Computed values

With transition-state theory on rev-vdW-DF2//r²SCAN+rVV10 (no better than guessing on published processes), we obtain for the initial uptake of MoO2Cl2 with no inhibitor on adsorbate-free Mo(110) paired with hydroxylated monoclinic-phase ZrO$_{2}$(-111) bearing 4.5 bridging OH per square nanometre (precursor pressure of 10 Pa) (remark: this method missed its lab check on sticking probabilities; first steps on ideal surfaces, not a film's selectivity; this approach missed its lab check on selectivity; uptake on Mo(110) may be too high; uptake on ZrO2 may be too high) a log10 of the uptake rate on Mo(110) over that on ZrO2 (250 °C) of 0.0, a log10 of the uptake rate on Mo(110) over that on ZrO2 (400 °C) of 0.0 and a log10 of the uptake rate on Mo(110) over that on ZrO2 (550 °C) of 0.0.